HSE run on AgGa2SbSe2 (I-4m2, tetragonal), lattice parameters set to AgGa2AsSe2 values finished: calculated minimum direct band gap = 0.464 eV